Crystal, Symmetry, System, Method, Remark, Result
Tl (thallium metal), "Im-3m, no. 229", -, PBE, doubtful, DOS near EF (about ±0.2 eV) 0.481 states/eV per atom
InMg5 (10-10), "P-62m, no. 189", 14.4 Å film, PBEsol, doubtful, DOS near EF (about ±0.2 eV) 0.484 states/eV per atom
TiZrSe3Te, "Pm, no. 6", "2D slab, 1 layer", PBE+D3(BJ), "doubtful: differences from other cells or methods may come from unequal k-meshes, smearings or other settings", DOS near EF (about ±0.2 eV) 0.254 states/eV per atom
VTa2C3 (001), "Immm, no. 71", 9.2 Å film, PBEsol, -, DOS near EF (about ±0.2 eV) 0.562 states/eV per atom
PtRu (11-20), "P-6m2, no. 187", 8.2 Å film, r2SCAN, -, DOS near EF (about ±0.2 eV) 1.359 states/eV per atom
IrTe2, P-3m1, -, PBE, -, DOS near EF (about ±0.2 eV) 0.620 states/eV per atom; average electron speed at the Fermi level 5.258 10⁵ m/s
NbHfN2 (11-20), "P-6m2, no. 187", 7.6 Å film, PBE, -, DOS near EF (about ±0.2 eV) 0.564 states/eV per atom
C14 Mg2Sr (10-10), "P6_3/mmc, no. 194", 16.8 Å film, PBE, -, DOS near EF (about ±0.2 eV) 0.826 states/eV per atom
ordered Ga0.5Al0.5N, -, "(110)-cut slab, about 8 Å thick ({100} on the underlying cubic axes), with B for the outermost Al", r2SCAN, -, DOS near EF (about ±0.2 eV) 0.083 states/eV per atom
CoTi, Pm-3m, "(110) surface, 8.3 Å film", PBEsol, doubtful, DOS near EF (about ±0.2 eV) 0.847 states/eV per atom
PbTaS2 (11-20), "P6_3/mmc, no. 194", 5.1 Å film, PBEsol, doubtful, DOS near EF (about ±0.2 eV) 0.454 states/eV per atom
NiCoFeMn (110), "Pmm2, no. 25", 4.0 Å film, LDA, -, DOS near EF (about ±0.2 eV) 1.011 states/eV per atom; spin polarisation near the Fermi level -62.01 %; largest atomic spin magnetic moment 3.947 Bohr magnetons
CuZnSSe, P3m1, "(11-20) surface, 7.6 Å film", PBEsol, -, DOS near EF (about ±0.2 eV) 0.455 states/eV per atom
Bi2Se, P-3m1, "(10-10) surface, 10.8 Å film", PBEsol, doubtful, DOS near EF (about ±0.2 eV) 0.253 states/eV per atom
TaSTe, "R3m, no. 160", "2D slab, 1 layer", PBE+D3(BJ), -, DOS near EF (about ±0.2 eV) 1.014 states/eV per atom
Al2Ga (001), "I4/mmm, no. 139", 11.7 Å film, PBE+D2, doubtful, DOS near EF (about ±0.2 eV) 0.393 states/eV per atom
Co3Ru4 (11-20), "R-3m, no. 166", 6.5 Å film, PBEsol, -, DOS near EF (about ±0.2 eV) 1.363 states/eV per atom; spin polarisation near the Fermi level -12.91 %; largest atomic spin magnetic moment 1.504 Bohr magnetons
IrCuAl3, P3m1, "(11-20) surface, 6.3 Å film", revPBE, -, DOS near EF (about ±0.2 eV) 0.452 states/eV per atom
Nb3TiO8, Cmmm, "(010) surface, 3.5 Å film", PBE, -, DOS near EF (about ±0.2 eV) 0.634 states/eV per atom
orthorhombic NiGe, Pnma, "(001) surface, 5.7 Å film", PBEsol, -, DOS near EF (about ±0.2 eV) 0.511 states/eV per atom
CoSi2 (cobalt disilicide), -, "(110)-cut slab, about 10 Å thick, with Ni for the outermost Co", PBE, -, DOS near EF (about ±0.2 eV) 0.452 states/eV per atom; spin polarisation near the Fermi level -14.64 %; largest atomic spin magnetic moment 0.262 Bohr magnetons
B1 zirconium mononitride (001), -, 20.5 Å film, r2SCAN, -, DOS near EF (about ±0.2 eV) 0.334 states/eV per atom
CrMoB2 (110), "I4_1md, no. 109", 6.4 Å film, WC, doubtful, DOS near EF (about ±0.2 eV) 0.603 states/eV per atom
rock-salt TiC, Fm-3m, "(001) surface, 10.7 Å film", vdW-DF-C09, -, DOS near EF (about ±0.2 eV) 0.158 states/eV per atom
RuNi (101), "P4/mmm, no. 123", 10.5 Å film, r²SCAN+rVV10, -, DOS near EF (about ±0.2 eV) 1.310 states/eV per atom
NiLaBP (100), "P4/nmm, no. 129", 12.1 Å film, optB86b-vdW, -, DOS near EF (about ±0.2 eV) 0.381 states/eV per atom
Sn2CuAg3 (010), "Immm, no. 71", 4.2 Å film, PBE, doubtful, DOS near EF (about ±0.2 eV) 0.312 states/eV per atom
1T-vanadium(IV) telluride, "P-3m1, no. 164", "2D slab, 2 layers", rev-vdW-DF2, -, DOS near EF (about ±0.2 eV) 0.685 states/eV per atom; spin polarisation near the Fermi level -8.52 %; largest atomic spin magnetic moment 0.707 Bohr magnetons
NiSi2, Fm-3m, -, LDA, -, DOS near EF (about ±0.2 eV) 0.305 states/eV per atom; average electron speed at the Fermi level 6.940 10⁵ m/s
Ni2GaAs, Pmn21, -, LDA, -, DOS near EF (about ±0.2 eV) 0.354 states/eV per atom
Cu2As, "P4/nmm, no. 129", -, PBEsol, -, DOS near EF (about ±0.2 eV) 0.324 states/eV per atom
ordered W0.5Mo0.5Te2, "Pmn2_1, no. 31", "2D slab, 3 layers", PBE+D3(BJ), -, DOS near EF (about ±0.2 eV) 0.258 states/eV per atom